Calculated properties

With HISS, we obtain for P_Si near the SiO$_2$/Si$_3$N$_4$ interface (z = 0.9 Å into a-SiO$_2$ (z = 0 at interface 2), bonding neighbors: 1 N, 3 O) (remark: one site in one model; the same calculation in HSE06 missed its lab check) an E(+1/-1) − E$_V$, with E$_V$ of amorphous Si$_3$N$_4$ of 3.03 eV.